Ti₂AlC (P6₃/mmc), migration of the W interstitial by r²SCAN → magnetic moment of W (in the lowest state) 0.06 μB, relaxation volume (in the lowest state) 11.6 Å³, shortest W-C distance (in the lowest state) 2.08 Å, shortest W-Ti distance (in the lowest state) 2.62 Å